{"formula": "fluorite-type NiSi2", "case": "ε_biax = -1% in the (111) plane", "xc": "SevenNet-l3i5 (machine-learned potential)", "lowest ω_opt(Γ) (< 0 if imaginary) [cm^-1]": 265.8}
{"formula": "cubic CsPbBr3", "case": "applied [110]–[001] shear of +5.4%", "xc": "PET-OMAD-S (machine-learned potential)", "lowest ω_opt(Γ) (< 0 if imaginary) [cm^-1]": -25.70}
{"formula": "cubic LaAlO3", "sg": "Pm-3m", "case": "-4.5% uniaxial strain along [111]", "xc": "DFT-PBEsol", "lowest ω_opt(Γ) (< 0 if imaginary) [cm^-1]": 142.6}
{"formula": "ordered Si0.5Sn0.5", "sg": "Pmma, orthorhombic", "case": "ε_biax = -1.2% in the (100) plane", "xc": "GFN1-xTB (tight binding)", "lowest ω_opt(Γ) (< 0 if imaginary) [cm^-1]": -29.68}
{"formula": "ordered Si0.5Ge0.5", "sg": "P63mc, hexagonal", "xc": "PET-OMAD-S (machine-learned potential)", "lowest ω_opt(Γ) (< 0 if imaginary) [cm^-1]": 50.46}
{"formula": "TiSiO4", "sg": "F-43m, cubic", "case": "applied [110]–[001] shear of +1.2%", "xc": "rigid-ion Morse (force field)", "lowest ω_opt(Γ) (< 0 if imaginary) [cm^-1]": 71.60}
{"formula": "zinc-blende BP", "sg": "F-43m, cubic", "case": "ε_biax = +1.2% in the (110) plane", "xc": "DFT-PBEsol", "lowest ω_opt(Γ) (< 0 if imaginary) [cm^-1]": 784.9, "relative permittivity εr (electronic contribution, averaged over directions)": 9.354, "zero-frequency electronic refractive index (directional average)": 3.058, "observed": "unstrained BP (F-43m): refractive index = 3.1 (at 589 nm); unstrained BP (zinc-blende, F-43m): electronic permittivity = 8.2"}
{"formula": "Li2ZnOSe", "sg": "P4/mmm, tetragonal", "xc": "DFT-PBE", "lowest ω_opt(Γ) (< 0 if imaginary) [cm^-1]": -28.27}
{"formula": "Pt8SiGe3", "sg": "P-6m2", "xc": "SevenNet-l3i5 (machine-learned potential)", "remark": "doubtful: it relaxed to a cell whose proportions differ from the given one's by over 8%", "lowest ω_opt(Γ) (< 0 if imaginary) [cm^-1]": -49.21}
{"formula": "Zr3GeO8", "sg": "Cm, monoclinic", "xc": "rigid-ion Morse (force field)", "lowest ω_opt(Γ) (< 0 if imaginary) [cm^-1]": -31.20}
{"formula": "ZrCl4", "sg": "P2/c, monoclinic", "case": "uniaxially strained by -1% along [100]", "xc": "PBE+D3(BJ)", "lowest ω_opt(Γ) (< 0 if imaginary) [cm^-1]": 44.63, "relative permittivity εr (electronic contribution, averaged over directions)": 3.389, "zero-frequency electronic refractive index (directional average)": 1.841}
{"formula": "TiCoAl2", "sg": "R-3m, rhombohedral", "xc": "PET-OMat-S (machine-learned potential)", "lowest ω_opt(Γ) (< 0 if imaginary) [cm^-1]": 90.48}
{"formula": "SC16 GaAs", "case": "at p = 4 GPa", "xc": "DFT (LDA)", "remark": "doubtful", "lowest ω_opt(Γ) (< 0 if imaginary) [cm^-1]": 63.22}
{"formula": "HfZrSn2Se8", "case": "atomically thin sheet, -2.4% in-plane uniaxial strain perpendicular to the shortest lattice vector", "xc": "MACE-MPA-0 (machine-learned potential)", "lowest ω_opt(Γ) (< 0 if imaginary) [cm^-1]": 38.88}
{"formula": "NaLiNb2O6", "sg": "R3, rhombohedral", "xc": "DFT-PBE", "lowest ω_opt(Γ) (< 0 if imaginary) [cm^-1]": 123.8}
{"formula": "Cs2RbBr3", "sg": "I4/mmm", "xc": "DFT-PBE", "lowest ω_opt(Γ) (< 0 if imaginary) [cm^-1]": 22.94, "relative permittivity εr (electronic contribution, averaged over directions)": 2.490}